According to PBE, Ti2MoNiSi4 [Pm] has a calculated VBM–CBM gap of 0.00 eV.
According to LDA, InGaSe2 [Pm] has a calculated VBM–CBM gap of 0.30 eV.